Calculated properties

formula & symmetry & method & energy loss at the strongest EEL peak by time-dependent density functional theory [eV] \\
\hline
Co₅O₈ & F4̄3m & time-dependent r2SCAN & 27.2 \\
Ca₂RuIrO₆ & P2₁/c & time-dependent r2SCAN & 36.8 \\
ordered TiGe₀.₅Si₁.₅ & C222₁ & time-dependent r2SCAN & 19.1 \\
Y₅BS₄ & I4/m & time-dependent LDA & 17.8 \\
CuAlOTe & P4/nmm & time-dependent r2SCAN & 19.4 \\
Sr3SiO5 & P4/ncc & time-dependent r2SCAN & 32.3 \\
Zr₄C₃N & R3̄m & time-dependent r2SCAN & 21.4 \\
lithium disilicate & Ccc2 & time-dependent r2SCAN & 23.5 \\